Computed values

ordered HgS$_{0.5}$Se$_{0.5}$ in P3m1, no. 156 by PET-OMat-S+D3(BJ) (machine-learned potential) => shear modulus (Hill average) 14.73 GPa, Young's modulus (Hill average) 40.34 GPa, elastic constant C11 71.60 GPa, elastic constant C12 44.41 GPa, elastic constant C13 36.69 GPa, elastic constant C33 83.44 GPa
Sr$_5$V$_4$O$_{15}$ in P$\bar{3}$m1, no. 164 by PBE+U => magnetic moment 0.00 μB per atom
2H-GaP, +0.5% uniaxial strain along [11-20] by SevenNet-0+D3(BJ) (machine-learned potential) => lowest optical phonon at the zone centre (negative if imaginary) 78.24 cm⁻¹
marcasite FeTe2 in Pnnm, -1% uniaxial strain along [010] by PBEsol => density of states within about 0.2 eV of the Fermi level 0.110 states/eV per atom, energy relative to the unstrained cell 1.642 meV/atom, uniaxial stress, positive in tension -2.498 GPa